r2SCAN on r2SCAN+rVV10 geometries run on freestanding (001)-oriented ZrO2 thin film 6 cation layers thick, cut from the ferroelectric orthorhombic Pca2_1 phase, c-axis polarization, (1×2) surface cell, passivated with 2 OH⁻ at the positive polar face and 2 H⁺ at the negative polar face, 1 La on Zr sites plus 1 H interstitials in a 53 Å² cell, dopants in the top cation layer at the negative polar face (remark: not checked against measurements; sensitive to the arrangement of H) finished: doping-induced shift of the vacuum level at the positive polar face relative to that at the negative polar face = 0.38 eV